At the r²SCAN level, inverse perovskite Eu3PbO(100) (remark: on the Eu2O side of (100), N next to Eu, H to Eu and O) shows a r2SCAN activation energy for dissociation of adsorbed NH3 of 0.72 eV, an activation barrier Ea for dissociative adsorption of NH3(g) calculated with the r2SCAN functional of 0.16 eV and an energy of the NH3 dissociation transition state with the r2SCAN functional of 0.162 eV.
According to r²SCAN, Sr4Zn3Al(001) [Pmm2, No. 25] (remark: on the first side of (001), N next to Sr, H to Sr and Zn) has a r2SCAN activation energy for dissociation of adsorbed NH3 of 0.82 eV, an activation barrier Ea for dissociative adsorption of NH3(g) calculated with the r2SCAN functional of 0.16 eV, an energy of dissociatively adsorbed NH3 with adjacent fragments, using the r²SCAN functional of -1.64 eV and an energy of the NH3 dissociation transition state with the r2SCAN functional of 0.162 eV.
At the r²SCAN level, Tb3InS(201) [Pnma, No. 62] (remark: on the In side of (201), next to Tb) shows a r2SCAN activation energy for dissociation of adsorbed NH3 of 0.63 eV, an energy of the NH3 dissociation transition state with the r2SCAN functional of -0.554 eV and an energy of dissociatively adsorbed NH3 with adjacent fragments, using the r²SCAN functional of -2.48 eV.
According to r²SCAN, Zr2CdIn(021) [Cmmm, No. 65] (remark: on (021), next to Zr) has a r2SCAN activation energy for dissociation of adsorbed NH3 of 0.79 eV, an energy of dissociatively adsorbed NH3 with adjacent fragments, using the r²SCAN functional of -2.43 eV and an energy of the NH3 dissociation transition state with the r2SCAN functional of -0.283 eV.